DFT results

C substituting for Si at the Σ5 (210)[001] symmetric tilt grain boundary in diamond-cubic Si (charge 0, one solute atom per 0.99 nm²) was studied in DFT-r2SCAN (remark: not checked against measurements), where its segregation energy at the most stable site, relative to a substitutional site in bulk Si (negative = favorable segregation) equals -0.43 eV.